Computed values

* diamond cubic elemental silicon, zinc on a lattice site next to carbon on a lattice site, charge -1, spin 1/2, about Cs symmetry, nucleus: Si with 3 Si at 2.33 to 2.37 Å and 1 Zn at 2.51 Å, with the most spin, mean of 2 alike: DD-PBE0 on HSE06 geometries (remark: the isotropic part lacks core polarization) ²⁹Si a_iso -107 MHz, axial component b of the ²⁹Si hyperfine tensor (A∥ = a + 2b) -22.5 MHz